DFT results

Compound, Case, Method, Remark, ¹⁷O QCC (C_Q) [MHz]
amorphous InGaZnO4 (cooled at 270 K/ps), "O atom (bonded to 2 In and 1 Ga at 1.82 to 2.18 Å) (the higher in coupling of 2 such), defect-free, quenched sample 3", r2SCAN with semicore states, such values missed their lab check; a learned potential made the glass, 5.35